Computed values

Task: estimate the r2SCAN+rVV10 result for a film of fluorite-type NiSi₂(110) on cubic HfRu(110).
Answer: work of separation W_sep 3.66 J/m^2, shortest film–substrate distance 2.52 Å and Φ(NiSi₂) − Φ(HfRu) 0.156 eV

Task: estimate the r2SCAN+rVV10 result for a film of orthorhombic Pt₃Ge₂(001) on rhombohedral GeSb₂Te₄(0001) (remark: this method failed a lab check: work of separation).
Answer: work of separation W_sep 0.544 J/m^2

Task: estimate the r2SCAN+rVV10 result for a film of bcc Na(110) on orthorhombic Nb₃B₄(001).
Answer: work of separation W_sep 1.26 J/m^2, shortest film–substrate distance 3.31 Å and Φ(Na) − Φ(Nb₃B₄) -1.12 eV

Task: estimate the r2SCAN+rVV10 with HSE06 band edges result for the A-type Nd₂O₃(0001)/cubic Ag₂O(100) interface (remark: 4f levels left out).
Answer: valence band offset E_v(Nd₂O₃) − E_v(Ag₂O) -0.231 eV and conduction band offset E_c(Nd₂O₃) − E_c(Ag₂O) 4.01 eV

Task: estimate the r2SCAN+rVV10 result for a film of tetragonal InGaAs₂(100) [zincblende (110)] on monoclinic AlWO₄(20-1).
Answer: work of separation W_sep 0.422 J/m^2, shortest film–substrate distance 2.29 Å and interface dipole (ID) -0.695 eV

Task: estimate the r2SCAN meta-GGA result for BaCuScTe₃ (Cmcm, No. 63).
Answer: K_0 42 GPa

Task: estimate the r2SCAN+rVV10 result for P63/m Si3N4(0001) on P-3m1 HfS2(0001).
Answer: work of separation W_sep 0.338 J/m^2, shortest film–substrate distance 2.80 Å and interface dipole (ID) 0.747 eV

Task: estimate the r2SCAN+rVV10 result for a film of cubic TiN(100) on cubic Tl₂PtCl₆(100).
Answer: shortest film–substrate distance 2.62 Å and interface dipole (ID) -1.96 eV

Q: What does r2SCAN+rVV10 give for a film of cubic Ca(100) on orthorhombic Ca₂Sn(001) (remark: this method failed a lab check: work of separation)?
A: The work of separation W_sep is 0.927 J/m^2.

Task: estimate the r2SCAN+rVV10 result for a film of trigonal CaCd₂Sb₂(0001) on tetragonal LaOF(101).
Answer: work of separation W_sep 0.595 J/m^2, shortest film–substrate distance 2.30 Å and interface dipole (ID) 0.981 eV

Q: What does r2SCAN+rVV10 give for a film of tetragonal Si₃Ge(112) [diamond structure (110)] on rhombohedral KLuS₂(10-14)?
A: The work of separation W_sep is 0.699 J/m^2, the shortest film–substrate distance is 2.28 Å and the interface dipole (ID) is 1.64 eV.

Q: What does r2SCAN+rVV10 give for a film of cubic ScPt₃(110) on monoclinic PbTi₃O₇(100) (remark: this method failed a lab check: work of separation)?
A: The work of separation W_sep is 1.70 J/m^2.